DFT results

Task: estimate the TASK result for neutral Al_Na in NaAlH4 [I4_1/a] (periodic cell with 60 atoms).
Answer: computed largest spacing between adjacent energy levels near the Fermi level 3.272 eV and computed energy separation between the highest filled and lowest empty states 3.272 eV